When a (110) slab of Li2SiO3 [Cmc21, no. 36] (slab thickness = 9.2 Å) is calculated with GGA-PBE, the valence band maximum below the vacuum level is 6.93 eV.

We ran r²SCAN on Hf2CoNi3Si4 [Cm] and found that its DOS at E_F is 0.681 states/eV per atom.